Simulation summary

Formula, Symmetry, Case, Functional, Remark, Result
hexagonal Cr₂In₂C, #194, -, DFT (PBEsol), -, theoretical electronic band gap 0.00 eV
tetragonal Au₅Al, #123, +1.6% (001) biaxial strain, DFT (r2SCAN), doubtful, strain energy Es 3.301 meV per atom
CBr4, I-42m, at 2 GPa, HSE06+D3, -, theoretical min. direct gap 4.015 eV; harmonic average of the effective mass of holes over crystal directions 1.182 m₀
monoclinic Sn₂InTe₄, #10, -, DFT (PBEsol), -, bulk modulus B 35 GPa
monoclinic SnZnO₂, #11, -, MACE-MPA-0+D3(BJ) (machine-learned potential), -, lowest optical-branch frequency at the BZ center (negative for an imaginary mode) 61.56 cm-1
orthorhombic ordered MoIn₀.₅Ga₀.₅O₄, #44, at 5 GPa, hybrid DFT (HSE06), -, largest on-site spin moment 1.050 μ_B
Nb2Ni2Zn3, C2/m, -2% uniaxial strain along [010], SevenNet-l3i5 (machine-learned potential), -, cell volume per atom 14.4 Å3/atom
orthorhombic FeCdSi₅, #40, -, optPBE-vdW, -, enthalpy of formation 0.26 eV atom⁻¹